First-principles data

rev-vdW-DF2 predicts that CF$_3$C(O)CC(CF$_3$)O_ads on rhodium (211) has a shortest bond from adsorbate O to surface Rh of 2.08 Å, a shortest bond from adsorbate C to surface Rh of 2.02 Å, a longest O-C bond length within the adsorbate of 1.38 Å, a longest C-C bond length within the adsorbate of 1.54 Å and a longest C-F bond length within the adsorbate of 1.36 Å.